Computed values

With r²SCAN, we obtain for MoTiZn$_{2}$N$_{4}$ in No. 194 a volume of 10.6 Å³/atom.
With r²SCAN, we obtain for HfSi$_{3}$ in No. 139 a volume of 17.5 Å³/atom.
With r²SCAN, we obtain for La$_{2}$Ca$_{2}$O$_{5}$ in No. 12 a volume of 15.8 Å³/atom.
With r²SCAN+rVV10, we obtain for GeV2S5 in P-4m2 a volume of 18.8 Å³/atom.
Calculations on RuYLa$_{2}$O$_{6}$ in No. 14 with r²SCAN yield a volume of 13.8 Å³/atom.
Calculations on Sn$_{2}$SiO$_{4}$ in No. 3 with r²SCAN+rVV10 yield a volume of 15.1 Å³/atom.
Calculations on Bi$_{3}$Sb$_{5}$Te$_{3}$Se$_{9}$ in No. 11 with r²SCAN+rVV10 yield a volume of 30.4 Å³/atom.
Calculations on Nb$_{7}$C$_{2}$ in No. 12 with r²SCAN yield a volume of 15.6 Å³/atom.